Ge8Se3STe4, 2D sheet by HSE06 (remark: doubtful: it includes the strain energy of another functional's geometry) -> alloy formation energy referenced to the corresponding Ge2SeTe and Ge2STe sheets -0.128 meV atom⁻¹
Ge8SeS3Te4, 2D sheet by PBEsol -> alloy formation energy referenced to the corresponding Ge2SeTe and Ge2STe sheets -0.658 meV atom⁻¹